Calculated properties

Compound  Case  Method  Remark  Activation energy of the vacancy hop relative to Ta's own (barrier difference less binding) [eV]
Bi atom occupying an Ta site in amorphous TaN  average over sites  PBEsol on r²SCAN geometries  not checked against measurements; a learned potential made the glass; some hops end in hardly any well; some hops differ from the host atom's; only 1 site gave a value; sites were chosen for an easy hop of the host's atom  -1.68